First-principles data

an isolated system of one neutral hydrogen atom and one neutral silicon atom (lowest-energy spin-unrestricted solution found) was studied in scalar-relativistic r2SCAN, where its net number of unpaired electrons at 0.25 Å equals 3, its net number of unpaired electrons at 0.3 Å equals 3, its net number of unpaired electrons at 0.35 Å equals 3, its net number of unpaired electrons at 0.4 Å equals 3, its net number of unpaired electrons at 0.45 Å equals 3 and its net number of unpaired electrons at 0.5 Å equals 3.

Within scalar-relativistic r2SCAN, an isolated system of one neutral chromium atom and one neutral rubidium atom (lowest-energy spin-unrestricted solution found) is found to have a net number of unpaired electrons at 2 Å of 5, a net number of unpaired electrons at 2.2 Å of 5, a net number of unpaired electrons at 2.4 Å of 5, a net number of unpaired electrons at 2.6 Å of 5 and a net number of unpaired electrons at 2.8 Å of 5.